DFT results

| Crystal | Space group | Functional | Valence spin splitting [meV] | Valence spin splitting coefficient α [eV Å] | Conduction spin splitting [meV] | Conduction spin splitting coefficient α [eV Å] |
|---|---|---|---|---|---|---|
| Ra2HfSe4 | I4/mmm | r2SCAN+SOC | 0.00 | 0.00 | 0.00 | 0.00 |
| AlLiRb₂As₂ | Ibam | r2SCAN+SOC | 0.00 | 0.00 | 0.00 | 0.00 |